sliding vdW homobilayer of GaSe (0° twist, initial stacking AbbA BccB, final stacking AbbA CaaC), at -4% biaxial strain, sites lettered from the bottom, anions in capitals by rev-vdW-DF2 (remark: not checked against measurements; sensitive to the choice of valence shells) → binding energy between the layers 16.06 meV Å⁻², interlayer slip barrier 11.50 meV per unit cell, barrier height per unit area along the sliding path 1.007 meV Å⁻², theoretical shear strength for interlayer slip 242 MPa